- Cs2NdTbTe4 in P2/c: DFT-HSE06 (remark: 4f levels left out) computed band gap 1.94 eV